First-principles data

K3W2N5 in I41; r2SCAN; formation energy -0.6 eV per atom
LiNb₂CS₂ in P3m1, no spin; r2SCAN; formation energy -1.2 eV per atom
MoIn₃₁P₃₂ in Cmm2; r2SCAN+rVV10; volume 25 Å³ per atom
MoSi2-type Ti2Zn in I4/mmm; r2SCAN+rVV10; elongation of the equilibrium shape 1; flatness of the equilibrium shape 1.07; share of the equilibrium shape on its main form of face 29 %; mean surface energy of the equilibrium shape 2.27 J/m²; formation energy of a 5 nm particle 0.099 eV per atom; sphericity of the equilibrium shape 0.97